[LDA] orthorhombic Mn6GaSn2Si3 [Cmmm], 4 GPa: DOS near EF (about ±0.4 eV) = 1.125 states/eV per atom, degree of spin polarisation around EF = -20.90 %, maximum spin magnetic moment on a single atom = 1.198 Bohr magnetons
[r2SCAN] Pt2Ag [I4/mmm]: in-plane ρλ product = 5.874 10⁻¹⁶ Ω m², ρ0λ along c = 11.81 10⁻¹⁶ Ω m²